Computed values

ZrNbCN in P4/mmm by GGA-PBE -> near-Fermi-level density of states (DOS, window half-width ≈ 0.2 eV) 0.358 states/eV per atom, average Fermi velocity 7.877 10⁵ m/s
TaReS2Te2 in P3m1, -1.5% (0001) biaxial strain by r²SCAN+rVV10 -> near-Fermi-level density of states (DOS, window half-width ≈ 0.2 eV) 0.839 states/eV per atom
Fe6PtCo intermetallic in P4/mmm, -3% (110) biaxial strain by MS2 -> near-Fermi-level density of states (DOS, window half-width ≈ 0.2 eV) 0.475 states/eV per atom, spin polarization around the Fermi energy -34.16 %, maximum site-projected spin moment 2.807 μB
ZrCl3 (zirconium chloride) in P63/mcm by LDA (remark: doubtful) -> near-Fermi-level density of states (DOS, window half-width ≈ 0.2 eV) 0.409 states/eV per atom
VZrTi2N4 in C2/m by r²SCAN -> near-Fermi-level density of states (DOS, window half-width ≈ 0.2 eV) 0.341 states/eV per atom, spin polarization around the Fermi energy -17.62 %, maximum site-projected spin moment 1.621 μB
FePtPdNi intermetallic in Pmmm, +1% strain applied along the [010] axis by GGA-PBE -> near-Fermi-level density of states (DOS, window half-width ≈ 0.2 eV) 0.798 states/eV per atom, average Fermi velocity 3.202 10⁵ m/s, spin polarization around the Fermi energy -56.78 %, maximum site-projected spin moment 3.292 μB, energy relative to the unstrained structure 0.850 meV atom⁻¹, uniaxial normal stress (compression negative) 1.821 GPa
Hf2Ti3N5 (hafnium titanium nitride) in C2/m, +2% (001) biaxial strain by LDA (remark: doubtful: the average over energy may be far from the value at the Fermi level itself, and can even change the other way) -> near-Fermi-level density of states (DOS, window half-width ≈ 0.2 eV) 0.416 states/eV per atom
Pt3Zn3Sn2 in Pmm2 by GGA-PBE -> near-Fermi-level density of states (DOS, window half-width ≈ 0.2 eV) 0.348 states/eV per atom
MnFeNi4Pt2 intermetallic in P-4m2 by GGA-PBE -> near-Fermi-level density of states (DOS, window half-width ≈ 0.2 eV) 0.670 states/eV per atom, spin polarization around the Fermi energy -33.11 %, maximum site-projected spin moment 3.461 μB
Rh2NiCu2Al5 intermetallic in C2/m by GGA-PBE -> near-Fermi-level density of states (DOS, window half-width ≈ 0.2 eV) 0.310 states/eV per atom
W4Te3S5, 2D form, strained +1.5% along both in-plane axes by GGA-PBE -> near-Fermi-level density of states (DOS, window half-width ≈ 0.2 eV) 0.180 states/eV per atom, energy relative to the unstrained structure 6.030 meV atom⁻¹, average in-plane stress σ2D (+ tensile, − compressive) 1.944 N/m
Fe3GaBi intermetallic in R-3m, -1.6% (0001) biaxial strain by GGA-PBE -> near-Fermi-level density of states (DOS, window half-width ≈ 0.2 eV) 0.543 states/eV per atom, spin polarization around the Fermi energy 11.82 %, maximum site-projected spin moment 2.149 μB, energy relative to the unstrained structure 5.362 meV atom⁻¹, half-trace of the in-plane stress tensor (compression negative) -3.656 GPa
TiSi (titanium silicide) in Cmmm by GGA-PBE -> near-Fermi-level density of states (DOS, window half-width ≈ 0.2 eV) 0.566 states/eV per atom, average Fermi velocity 4.461 10⁵ m/s
BaCaV2O6 (barium calcium vanadium oxide) in P4/mmm, in the unit cell of SrCaV2O6 by GGA-PBE -> near-Fermi-level density of states (DOS, window half-width ≈ 0.2 eV) 0.317 states/eV per atom, spin polarization around the Fermi energy 8.44 %
In3GaBi4 in Cm by PW91 (remark: doubtful) -> near-Fermi-level density of states (DOS, window half-width ≈ 0.2 eV) 0.095 states/eV per atom
MnPdNiGe (manganese palladium nickel germanide) in F-43m by revTPSS -> near-Fermi-level density of states (DOS, window half-width ≈ 0.2 eV) 0.530 states/eV per atom, average Fermi velocity 5.186 10⁵ m/s, spin polarization around the Fermi energy -15.82 %, maximum site-projected spin moment 3.633 μB
InGaCuO4 (indium gallium copper oxide) in R3m, -2% strain applied along the [0001] axis by PW91 -> near-Fermi-level density of states (DOS, window half-width ≈ 0.2 eV) 0.235 states/eV per atom, spin polarization around the Fermi energy -91.43 %, maximum site-projected spin moment 0.604 μB
PtInSn intermetallic in F-43m, +3.6% strain applied along the [001] axis by r²SCAN -> near-Fermi-level density of states (DOS, window half-width ≈ 0.2 eV) 0.306 states/eV per atom, average Fermi velocity 10.67 10⁵ m/s
AlSb2AsTe5 in P3m1 by LDA (remark: doubtful) -> near-Fermi-level density of states (DOS, window half-width ≈ 0.2 eV) 0.224 states/eV per atom
Ba2HfRuO6 (barium hafnium ruthenium oxide) in Fm-3m by GGA-PBEsol -> near-Fermi-level density of states (DOS, window half-width ≈ 0.2 eV) 0.276 states/eV per atom, spin polarization around the Fermi energy -92.43 %, maximum site-projected spin moment 1.359 μB
WReSe4, sheet, +3.6% biaxial strain in its plane by LDA -> near-Fermi-level density of states (DOS, window half-width ≈ 0.2 eV) 0.398 states/eV per atom
HfWC2 (hafnium tungsten carbide) in P4/mmm, in the unit cell of HfTaC2 by GGA-PBEsol -> near-Fermi-level density of states (DOS, window half-width ≈ 0.2 eV) 0.366 states/eV per atom, average Fermi velocity 7.510 10⁵ m/s, isotropic shear modulus μ (Hill approximation) 190.9 GPa, polycrystalline Young's modulus (Hill) 463.5 GPa, elastic modulus C11 499.0 GPa, elastic modulus C12 209.6 GPa
K2MnCoF6 in P4/mmm, +2.4% uniaxial strain along [100] by GGA-PBEsol (remark: not the ground state) -> near-Fermi-level density of states (DOS, window half-width ≈ 0.2 eV) 0.551 states/eV per atom, spin polarization around the Fermi energy -70.36 %, maximum site-projected spin moment 3.965 μB, energy relative to the unstrained structure 1.860 meV atom⁻¹, uniaxial normal stress (compression negative) 1.727 GPa
CdSn3O4 (cadmium tin oxide) in Pmm2, at 4.5 GPa by r²SCAN+rVV10 (remark: doubtful) -> near-Fermi-level density of states (DOS, window half-width ≈ 0.2 eV) 0.090 states/eV per atom
TiNiAl2 in I4/mmm by GGA-PBEsol -> near-Fermi-level density of states (DOS, window half-width ≈ 0.2 eV) 1.042 states/eV per atom, average Fermi velocity 2.043 10⁵ m/s, maximum site-projected spin moment 0.015 μB
PtNi3Si4 (platinum nickel silicide) in P4/mmm by GGA-PBEsol -> near-Fermi-level density of states (DOS, window half-width ≈ 0.2 eV) 0.315 states/eV per atom
Si3C2Ge in I-4m2 by r²SCAN -> near-Fermi-level density of states (DOS, window half-width ≈ 0.2 eV) 0.185 states/eV per atom
Sn2BiNbO6 (tin bismuth niobium oxide) in P4/mmm by vdW-DF-C09 -> near-Fermi-level density of states (DOS, window half-width ≈ 0.2 eV) 0.222 states/eV per atom
HfZr3N4 (hafnium zirconium nitride) in Pm-3m by r²SCAN -> near-Fermi-level density of states (DOS, window half-width ≈ 0.2 eV) 0.319 states/eV per atom, isotropic shear modulus μ (Hill approximation) 163.2 GPa, polycrystalline Young's modulus (Hill) 407.8 GPa, elastic modulus C11 585.5 GPa, elastic modulus C12 113.7 GPa, elastic modulus C44 127.1 GPa
HfLu intermetallic in P-6m2 by GGA-PBEsol -> near-Fermi-level density of states (DOS, window half-width ≈ 0.2 eV) 1.274 states/eV per atom, average Fermi velocity 2.773 10⁵ m/s
Pd3Bi2Te2 (palladium bismuth telluride) in R-3m by LAK -> near-Fermi-level density of states (DOS, window half-width ≈ 0.2 eV) 0.347 states/eV per atom
CsCl-type PtMn by GGA-PBEsol (remark: not the ground state) -> near-Fermi-level density of states (DOS, window half-width ≈ 0.2 eV) 0.613 states/eV per atom, average Fermi velocity 5.645 10⁵ m/s, spin polarization around the Fermi energy -40.64 %, maximum site-projected spin moment 3.840 μB, isotropically averaged Drude plasma energy 6.793 eV, product of resistivity and electron mean free path, averaged over directions 7.567 10⁻¹⁶ Ω m² [measured: PtMn (ordered): ordered moment 4.3 μB (for Mn, neutron diffraction)]